Benchmark for Pd9Si2 (Pnma)

Density. Experiment gives 10.65 g/cm³ (orthorhombic, calculated from X-ray cell). Calculations give 10.74 g/cm³ with DFT (PBEsol) and 10.52 g/cm³ with r2SCAN meta-GGA.